Relaxed structures from a DFT study of interstitial Ni at the threading screw (c-type) dislocation in AlN (P63mc)

They can include metastable forms and reference structures, such as a clean host or a free molecule. Learned potentials proposed many of the starting structures, and made any amorphous part.

The defect in the perfect supercell (Al336N336Ni, charge +2, net moment 2 μB), relaxed in r2SCAN:
673
Lattice="17.088 -18.8346 0 20.1949 18.8346 0 0 0 9.9566" pbc="T T T"
Al 15.507 -14.334 0.002
Al 21.776 -14.334 0.002
Al 17.077 -11.633 0.003
Al 20.206 -11.632 0.003
Al 1.553 -0.928 0.002
Al 4.677 -0.918 0.003
Al 35.712 -0.919 0.002
Al 6.241 1.791 0.003
Al 34.148 1.79 0.002
Al 17.018 -17.081 0.073
Al 18.641 -14.269 0.073
Al 3.176 1.754 0.073
N 17.088 -17.04 1.938
N 15.541 -14.354 1.895
N 21.741 -14.354 1.895
N 18.641 -14.349 1.938
N 10.871 -11.658 1.884
N 13.978 -11.658 1.886
N 17.09 -11.659 1.899
N 20.192 -11.658 1.899
N 23.305 -11.657 1.886
N 9.318 -8.968 1.883
N 12.425 -8.967 1.884
N 15.534 -8.968 1.888
N 18.641 -8.969 1.891
N 21.749 -8.968 1.888
N 24.858 -8.966 1.883
N 7.765 -6.278 1.884
N 10.872 -6.277 1.883
N 13.98 -6.277 1.884
N 17.087 -6.278 1.885
N 20.195 -6.278 1.885
N 23.302 -6.277 1.883
N 26.41 -6.277 1.882
N 29.517 -6.277 1.882
N 6.213 -3.587 1.888
N 9.319 -3.586 1.885
N 12.426 -3.587 1.883
N 15.534 -3.587 1.882
N 18.641 -3.588 1.882
N 21.748 -3.588 1.881
N 24.856 -3.587 1.881
N 27.963 -3.586 1.882
N 31.07 -3.587 1.884
N 1.553 -0.888 1.895
N 4.661 -0.894 1.899
N 7.766 -0.896 1.891
N 10.873 -0.896 1.885
N 13.981 -0.897 1.882
N 17.088 -0.897 1.881
N 20.195 -0.897 1.88
N 23.302 -0.897 1.88
N 26.409 -0.897 1.881
N 29.516 -0.896 1.884
N 32.623 -0.896 1.89
N 35.728 -0.894 1.899
N 3.107 1.794 1.938
N 6.212 1.792 1.899
N 9.321 1.794 1.888
N 12.428 1.794 1.883
N 15.535 1.793 1.88
N 18.641 1.793 1.879
N 21.748 1.793 1.879
N 24.854 1.793 1.88
N 27.961 1.794 1.882
N 31.069 1.794 1.887
N 34.177 1.792 1.899
N 7.77 4.487 1.885
N 10.877 4.486 1.883
N 13.983 4.484 1.881
N 17.089 4.484 1.879
N 20.195 4.483 1.879
N 23.301 4.484 1.879
N 26.407 4.484 1.881
N 29.513 4.485 1.883
N 32.619 4.487 1.886
N 9.323 7.177 1.883
N 12.43 7.176 1.881
N 15.535 7.174 1.88
N 18.641 7.174 1.879
N 21.748 7.173 1.88
N 24.854 7.174 1.88
N 27.96 7.175 1.882
N 10.876 9.867 1.882
N 13.982 9.866 1.881
N 17.088 9.864 1.881
N 20.194 9.863 1.881
N 23.301 9.864 1.881
N 26.407 9.865 1.882
N 15.535 12.556 1.883
N 18.641 12.554 1.883
N 21.748 12.554 1.883
N 24.854 12.554 1.883
N 17.088 15.247 1.887
N 20.195 15.244 1.885
N 23.301 15.244 1.885
Al 13.959 -15.249 2.476
Al 17.075 -15.239 2.517
Al 20.207 -15.239 2.517
Al 12.416 -12.55 2.476
Al 15.525 -12.537 2.476
Al 18.642 -12.529 2.509
Al 21.758 -12.536 2.476
Al 10.868 -9.861 2.473
Al 13.974 -9.854 2.475
Al 23.309 -9.853 2.475
Al 26.415 -9.86 2.472
Al 17.085 -9.849 2.483
Al 20.198 -9.849 2.483
Al 9.32 -7.175 2.473
Al 12.425 -7.169 2.473
Al 15.533 -7.166 2.475
Al 18.642 -7.165 2.476
Al 21.751 -7.165 2.474
Al 24.858 -7.168 2.472
Al 27.964 -7.173 2.471
Al 4.665 -4.496 2.475
Al 7.771 -4.489 2.475
Al 10.876 -4.483 2.473
Al 13.982 -4.48 2.473
Al 17.088 -4.479 2.472
Al 20.195 -4.479 2.472
Al 23.302 -4.48 2.471
Al 26.408 -4.482 2.471
Al 29.513 -4.486 2.472
Al 3.118 -1.811 2.476
Al 6.225 -1.803 2.483
Al 9.328 -1.796 2.476
Al 12.432 -1.793 2.473
Al 15.537 -1.792 2.471
Al 18.642 -1.791 2.47
Al 21.748 -1.791 2.47
Al 24.853 -1.792 2.47
Al 27.958 -1.794 2.472
Al 31.061 -1.798 2.476
Al 34.163 -1.804 2.483
Al 1.553 0.883 2.517
Al 4.683 0.884 2.509
Al 7.782 0.893 2.483
Al 10.883 0.896 2.474
Al 13.986 0.897 2.471
Al 17.09 0.897 2.47
Al 20.195 0.897 2.469
Al 23.299 0.897 2.469
Al 26.403 0.896 2.471
Al 29.506 0.895 2.474
Al 32.607 0.892 2.483
Al 35.706 0.884 2.509
Al 6.235 3.587 2.476
Al 9.335 3.589 2.474
Al 12.436 3.588 2.471
Al 15.538 3.587 2.47
Al 18.642 3.586 2.469
Al 21.747 3.586 2.469
Al 24.851 3.586 2.47
Al 27.954 3.587 2.471
Al 31.055 3.588 2.474
Al 7.779 6.286 2.475
Al 10.882 6.281 2.472
Al 13.985 6.278 2.47
Al 17.089 6.276 2.469
Al 20.194 6.275 2.469
Al 23.299 6.275 2.469
Al 26.404 6.277 2.47
Al 29.507 6.279 2.472
Al 12.431 8.97 2.471
Al 15.535 8.966 2.47
Al 18.64 8.964 2.47
Al 21.747 8.963 2.47
Al 24.853 8.964 2.47
Al 27.959 8.968 2.471
Al 13.98 11.657 2.471
Al 17.085 11.653 2.471
Al 20.193 11.65 2.472
Al 23.302 11.651 2.472
Al 26.41 11.654 2.472
Al 15.529 14.344 2.474
Al 18.635 14.338 2.474
Al 21.747 14.337 2.475
Al 20.182 17.023 2.476
N 13.964 -15.249 4.371
N 17.076 -15.239 4.428
N 20.207 -15.239 4.428
N 12.424 -12.554 4.375
N 18.641 -12.561 4.411
N 15.528 -12.54 4.372
N 21.754 -12.54 4.372
N 10.872 -9.863 4.372
N 13.978 -9.858 4.374
N 17.088 -9.865 4.383
N 20.195 -9.865 4.383
N 23.305 -9.858 4.373
N 26.41 -9.863 4.372
N 9.32 -7.174 4.372
N 12.426 -7.171 4.372
N 15.534 -7.173 4.375
N 18.641 -7.175 4.376
N 21.748 -7.173 4.374
N 24.856 -7.171 4.371
N 27.963 -7.173 4.371
N 4.664 -4.49 4.373
N 7.768 -4.484 4.375
N 10.873 -4.482 4.373
N 13.981 -4.483 4.372
N 17.088 -4.484 4.372
N 20.195 -4.484 4.372
N 23.302 -4.483 4.371
N 26.409 -4.482 4.37
N 29.516 -4.483 4.372
N 3.117 -1.807 4.371
N 6.213 -1.793 4.383
N 9.32 -1.792 4.376
N 12.427 -1.793 4.372
N 15.534 -1.794 4.37
N 18.641 -1.794 4.37
N 21.748 -1.794 4.37
N 24.855 -1.793 4.37
N 27.962 -1.793 4.371
N 31.069 -1.793 4.375
N 34.176 -1.793 4.383
N 1.553 0.884 4.428
N 4.656 0.9 4.411
N 7.766 0.898 4.383
N 10.875 0.897 4.374
N 13.982 0.896 4.371
N 17.088 0.896 4.369
N 20.195 0.896 4.369
N 23.301 0.896 4.369
N 26.407 0.896 4.37
N 29.514 0.897 4.374
N 32.623 0.897 4.383
N 35.734 0.9 4.411
N 6.23 3.586 4.371
N 9.328 3.587 4.373
N 12.431 3.587 4.371
N 15.536 3.586 4.369
N 18.641 3.586 4.368
N 21.747 3.586 4.368
N 24.853 3.586 4.369
N 27.958 3.587 4.371
N 31.061 3.587 4.373
N 7.771 6.281 4.375
N 10.877 6.279 4.371
N 13.982 6.277 4.37
N 17.088 6.277 4.369
N 20.194 6.277 4.368
N 23.301 6.277 4.369
N 26.407 6.277 4.37
N 29.513 6.278 4.372
N 12.428 8.97 4.37
N 15.534 8.967 4.369
N 18.64 8.967 4.369
N 21.748 8.967 4.369
N 24.855 8.967 4.37
N 27.962 8.968 4.371
N 13.98 11.66 4.371
N 17.085 11.656 4.37
N 20.193 11.656 4.371
N 23.302 11.657 4.371
N 26.41 11.657 4.371
N 15.533 14.35 4.374
N 18.637 14.344 4.373
N 21.748 14.346 4.375
N 20.184 17.028 4.371
Al 15.48 -14.319 4.932
Al 21.803 -14.318 4.932
Al 1.553 -0.959 4.932
Al 17.083 -17.043 4.973
Al 18.641 -14.344 4.973
Al 10.861 -11.653 4.962
Al 13.961 -11.64 4.963
Al 17.078 -11.645 4.976
Al 20.205 -11.644 4.975
Al 23.322 -11.639 4.963
Al 9.315 -8.967 4.961
Al 12.419 -8.959 4.962
Al 15.529 -8.958 4.966
Al 18.642 -8.957 4.969
Al 21.755 -8.957 4.965
Al 24.864 -8.958 4.962
Al 7.767 -6.281 4.962
Al 10.872 -6.275 4.962
Al 13.979 -6.272 4.962
Al 17.088 -6.271 4.963
Al 20.196 -6.271 4.963
Al 23.305 -6.271 4.961
Al 26.412 -6.273 4.96
Al 29.516 -6.278 4.96
Al 6.218 -3.597 4.965
Al 9.324 -3.589 4.964
Al 12.429 -3.586 4.962
Al 15.535 -3.584 4.961
Al 18.642 -3.583 4.961
Al 21.749 -3.584 4.96
Al 24.855 -3.585 4.96
Al 27.96 -3.587 4.961
Al 31.065 -3.591 4.963
Al 4.667 -0.912 4.975
Al 7.775 -0.9 4.969
Al 10.88 -0.897 4.963
Al 13.984 -0.896 4.961
Al 17.089 -0.895 4.959
Al 20.195 -0.895 4.959
Al 23.3 -0.896 4.959
Al 26.405 -0.897 4.96
Al 29.509 -0.898 4.963
Al 32.613 -0.902 4.968
Al 35.722 -0.912 4.975
Al 3.111 1.792 4.973
Al 6.231 1.796 4.975
Al 9.333 1.795 4.965
Al 12.435 1.794 4.961
Al 15.538 1.794 4.959
Al 18.642 1.794 4.958
Al 21.747 1.793 4.958
Al 24.851 1.793 4.959
Al 27.954 1.793 4.961
Al 31.056 1.794 4.965
Al 34.158 1.796 4.975
Al 7.794 4.492 4.963
Al 10.888 4.487 4.961
Al 13.988 4.484 4.959
Al 17.09 4.483 4.958
Al 20.194 4.482 4.958
Al 23.298 4.482 4.958
Al 26.401 4.483 4.959
Al 29.501 4.486 4.961
Al 32.595 4.492 4.963
Al 9.334 7.183 4.962
Al 12.435 7.177 4.96
Al 15.537 7.173 4.959
Al 18.642 7.171 4.958
Al 21.746 7.17 4.958
Al 24.851 7.172 4.959
Al 27.955 7.175 4.96
Al 10.88 9.87 4.96
Al 13.983 9.865 4.96
Al 17.087 9.859 4.959
Al 20.193 9.857 4.96
Al 23.3 9.858 4.96
Al 26.406 9.861 4.96
Al 18.637 12.543 4.961
Al 21.747 12.541 4.962
Al 24.857 12.544 4.962
Al 15.532 12.551 4.961
Al 17.082 15.237 4.965
Al 20.187 15.22 4.962
Al 23.308 15.221 4.963
N 15.427 -14.288 6.831
N 21.855 -14.288 6.831
N 1.553 -1.02 6.831
N 17.12 -17.021 6.921
N 18.641 -14.387 6.922
N 10.864 -11.654 6.862
N 17.084 -11.669 6.879
N 20.198 -11.669 6.879
N 13.96 -11.638 6.864
N 23.323 -11.637 6.864
N 9.316 -8.966 6.861
N 12.419 -8.96 6.862
N 15.532 -8.968 6.866
N 18.641 -8.972 6.869
N 21.75 -8.968 6.865
N 24.863 -8.96 6.861
N 7.765 -6.278 6.862
N 10.87 -6.274 6.862
N 13.979 -6.277 6.862
N 17.088 -6.279 6.863
N 20.194 -6.279 6.863
N 23.303 -6.277 6.861
N 26.412 -6.274 6.86
N 29.518 -6.276 6.86
N 6.211 -3.588 6.866
N 9.318 -3.585 6.863
N 12.426 -3.586 6.861
N 15.534 -3.587 6.861
N 18.641 -3.588 6.86
N 21.748 -3.588 6.86
N 24.856 -3.587 6.859
N 27.964 -3.586 6.86
N 31.071 -3.586 6.863
N 4.649 -0.894 6.879
N 7.763 -0.894 6.869
N 10.873 -0.896 6.863
N 13.981 -0.897 6.86
N 17.088 -0.897 6.859
N 20.195 -0.898 6.858
N 23.302 -0.897 6.858
N 26.409 -0.897 6.86
N 29.517 -0.896 6.862
N 32.626 -0.895 6.868
N 35.74 -0.894 6.878
N 3.074 1.813 6.922
N 6.206 1.803 6.879
N 9.321 1.796 6.865
N 12.429 1.794 6.861
N 15.535 1.793 6.859
N 18.641 1.793 6.858
N 21.748 1.793 6.858
N 24.854 1.793 6.858
N 27.961 1.794 6.861
N 31.068 1.795 6.865
N 34.183 1.802 6.878
N 7.796 4.492 6.864
N 10.885 4.487 6.861
N 13.985 4.484 6.859
N 17.089 4.483 6.858
N 20.194 4.483 6.857
N 23.3 4.483 6.858
N 26.404 4.484 6.859
N 29.504 4.486 6.861
N 32.593 4.492 6.864
N 9.331 7.181 6.861
N 12.432 7.177 6.859
N 15.536 7.174 6.858
N 18.641 7.173 6.858
N 21.747 7.173 6.858
N 24.853 7.173 6.859
N 27.957 7.176 6.86
N 10.879 9.869 6.86
N 13.983 9.866 6.859
N 17.087 9.862 6.859
N 20.194 9.861 6.859
N 23.301 9.861 6.859
N 26.407 9.863 6.86
N 18.638 12.546 6.861
N 21.748 12.545 6.861
N 24.857 12.547 6.861
N 15.535 12.556 6.861
N 17.089 15.246 6.865
N 20.186 15.219 6.863
N 23.309 15.219 6.864
Al 16.905 -15.141 7.347
Al 20.377 -15.141 7.348
Al 1.553 0.687 7.347
Al 27.965 -7.171 7.449
Al 23.302 -4.479 7.449
Al 26.409 -4.48 7.449
Al 15.537 -1.792 7.449
Al 18.642 -1.791 7.449
Al 21.748 -1.791 7.448
Al 24.853 -1.792 7.449
Al 13.986 0.897 7.449
Al 17.09 0.897 7.448
Al 20.195 0.897 7.447
Al 23.299 0.897 7.448
Al 26.403 0.896 7.449
Al 15.54 3.586 7.448
Al 18.642 3.586 7.447
Al 21.746 3.586 7.447
Al 24.849 3.586 7.448
Al 13.987 6.278 7.449
Al 17.089 6.275 7.448
Al 20.194 6.274 7.447
Al 23.299 6.274 7.448
Al 26.402 6.276 7.449
Al 12.432 8.971 7.449
Al 15.535 8.965 7.449
Al 18.64 8.962 7.448
Al 21.747 8.961 7.448
Al 24.853 8.963 7.449
Al 27.958 8.967 7.45
Al 20.191 11.646 7.45
Al 13.98 11.658 7.449
Al 13.915 -15.241 7.462
Al 12.405 -12.544 7.452
Al 15.496 -12.502 7.463
Al 18.641 -12.526 7.486
Al 21.786 -12.501 7.462
Al 10.865 -9.859 7.451
Al 26.418 -9.857 7.451
Al 13.967 -9.843 7.455
Al 17.084 -9.849 7.459
Al 20.199 -9.849 7.459
Al 23.316 -9.842 7.455
Al 9.319 -7.174 7.451
Al 12.423 -7.165 7.452
Al 15.533 -7.165 7.453
Al 18.642 -7.165 7.454
Al 21.751 -7.165 7.452
Al 24.86 -7.164 7.451
Al 4.671 -4.508 7.455
Al 7.772 -4.489 7.453
Al 10.876 -4.482 7.452
Al 13.982 -4.48 7.451
Al 17.089 -4.479 7.451
Al 20.195 -4.479 7.45
Al 29.513 -4.485 7.45
Al 3.134 -1.853 7.462
Al 6.225 -1.804 7.459
Al 9.327 -1.796 7.454
Al 12.432 -1.793 7.451
Al 27.958 -1.794 7.45
Al 31.061 -1.797 7.454
Al 34.164 -1.805 7.458
Al 4.685 0.883 7.486
Al 7.783 0.894 7.459
Al 10.884 0.896 7.452
Al 29.506 0.895 7.452
Al 32.606 0.892 7.458
Al 35.704 0.883 7.486
Al 6.28 3.594 7.462
Al 9.348 3.59 7.455
Al 12.44 3.587 7.45
Al 27.949 3.586 7.45
Al 31.041 3.588 7.455
Al 7.79 6.292 7.452
Al 10.886 6.282 7.45
Al 29.503 6.28 7.451
Al 17.083 11.649 7.45
Al 23.303 11.647 7.45
Al 26.411 11.651 7.451
Al 15.528 14.344 7.452
Al 18.628 14.326 7.454
Al 21.747 14.325 7.452
Al 20.166 16.981 7.462
Ni 18.641 -16.143 8.299
N 17.108 -15.258 9.341
N 20.174 -15.258 9.341
N 27.962 -7.174 9.349
N 20.195 -4.484 9.35
N 23.302 -4.483 9.349
N 26.409 -4.483 9.349
N 29.515 -4.484 9.35
N 15.534 -1.794 9.349
N 18.641 -1.794 9.348
N 21.748 -1.794 9.348
N 24.855 -1.793 9.348
N 27.962 -1.793 9.35
N 1.553 0.921 9.341
N 13.982 0.897 9.349
N 17.088 0.896 9.347
N 20.194 0.896 9.347
N 23.301 0.896 9.347
N 26.407 0.896 9.348
N 12.43 3.587 9.35
N 15.535 3.587 9.348
N 18.641 3.586 9.347
N 21.748 3.586 9.347
N 24.854 3.587 9.348
N 27.96 3.587 9.35
N 13.982 6.277 9.348
N 17.088 6.277 9.347
N 20.194 6.277 9.347
N 23.301 6.277 9.347
N 26.407 6.277 9.348
N 12.428 8.969 9.349
N 15.534 8.968 9.348
N 18.641 8.967 9.348
N 21.748 8.967 9.348
N 24.855 8.968 9.348
N 27.962 8.968 9.35
N 13.98 11.659 9.349
N 17.086 11.658 9.35
N 20.194 11.658 9.35
N 13.984 -15.248 9.36
N 12.426 -12.555 9.352
N 15.537 -12.558 9.36
N 21.746 -12.558 9.36
N 18.641 -12.539 9.377
N 10.873 -9.864 9.351
N 13.98 -9.863 9.354
N 17.086 -9.861 9.358
N 20.196 -9.861 9.357
N 23.302 -9.862 9.354
N 26.409 -9.864 9.35
N 9.321 -7.174 9.351
N 12.427 -7.172 9.351
N 15.534 -7.172 9.352
N 18.641 -7.174 9.353
N 21.749 -7.172 9.352
N 24.856 -7.172 9.35
N 4.662 -4.486 9.354
N 7.768 -4.485 9.352
N 10.874 -4.483 9.351
N 13.981 -4.483 9.35
N 17.088 -4.484 9.35
N 3.106 -1.79 9.36
N 6.216 -1.796 9.358
N 9.321 -1.793 9.354
N 12.428 -1.793 9.35
N 31.068 -1.794 9.353
N 34.173 -1.797 9.357
N 4.674 0.889 9.377
N 7.771 0.897 9.357
N 10.876 0.897 9.352
N 29.513 0.897 9.351
N 32.618 0.896 9.357
N 35.715 0.889 9.377
N 6.211 3.587 9.36
N 9.323 3.587 9.354
N 31.066 3.587 9.354
N 7.769 6.28 9.352
N 10.876 6.278 9.35
N 29.514 6.278 9.35
N 23.302 11.658 9.35
N 26.409 11.658 9.351
N 15.533 14.349 9.352
N 18.639 14.348 9.354
N 21.748 14.349 9.352
N 20.195 17.044 9.36
Al 10.863 -11.654 9.941
Al 13.964 -11.647 9.947
Al 23.319 -11.646 9.946
Al 9.316 -8.968 9.94
Al 12.42 -8.961 9.942
Al 15.529 -8.956 9.945
Al 18.642 -8.955 9.948
Al 21.755 -8.955 9.945
Al 24.863 -8.96 9.941
Al 7.768 -6.282 9.941
Al 10.873 -6.276 9.941
Al 13.979 -6.272 9.941
Al 17.087 -6.27 9.942
Al 20.196 -6.27 9.941
Al 23.305 -6.271 9.94
Al 26.411 -6.274 9.939
Al 29.516 -6.278 9.939
Al 6.22 -3.598 9.945
Al 9.324 -3.589 9.942
Al 12.429 -3.586 9.94
Al 15.535 -3.584 9.939
Al 18.642 -3.583 9.939
Al 21.749 -3.584 9.938
Al 24.855 -3.585 9.938
Al 27.96 -3.587 9.939
Al 31.064 -3.591 9.941
Al 7.778 -0.902 9.948
Al 10.88 -0.897 9.942
Al 13.985 -0.896 9.939
Al 17.09 -0.895 9.938
Al 20.195 -0.895 9.937
Al 23.3 -0.896 9.937
Al 26.405 -0.897 9.938
Al 29.509 -0.899 9.941
Al 32.611 -0.903 9.947
Al 9.335 1.794 9.945
Al 12.435 1.794 9.94
Al 15.538 1.794 9.937
Al 18.642 1.794 9.936
Al 21.747 1.793 9.936
Al 24.851 1.793 9.937
Al 27.954 1.793 9.94
Al 31.054 1.793 9.945
Al 7.787 4.493 9.946
Al 10.886 4.487 9.941
Al 13.987 4.485 9.938
Al 17.09 4.483 9.937
Al 20.194 4.482 9.936
Al 23.299 4.482 9.937
Al 26.402 4.484 9.938
Al 29.504 4.486 9.941
Al 32.603 4.492 9.946
Al 9.332 7.182 9.941
Al 12.434 7.177 9.938
Al 15.537 7.173 9.937
Al 18.642 7.171 9.937
Al 21.747 7.171 9.937
Al 24.852 7.172 9.937
Al 27.955 7.175 9.939
Al 10.879 9.869 9.939
Al 13.983 9.864 9.938
Al 17.087 9.86 9.938
Al 20.193 9.858 9.938
Al 23.3 9.858 9.938
Al 26.406 9.861 9.939
Al 18.638 12.545 9.941
Al 21.747 12.543 9.94
Al 24.856 12.546 9.941
Al 15.532 12.551 9.94
Al 17.08 15.236 9.945
Al 20.192 15.226 9.946
Al 23.303 15.227 9.946
